DFT results

With LAK on r2SCAN geometries, we obtain for a Zn atom (bonded to 4 O; 3.91 Å from the defect) at an O vacancy (charge +2; the missing O was bonded to 1 Ga and 2 Zn; nearest metals Zn at 2.5 Å, Zn at 2.5 Å, Ga at 2.9 Å, Ga at 3.1 Å and Ga at 3.4 Å) in amorphous GaZnO_x (Ga/Zn = 1/2) (remark: such values missed their lab check; a learned potential made the glass; includes a lasting rearrangement of the glass) a quadrupole coupling C_Q of ⁶⁷Zn of 30.7 MHz.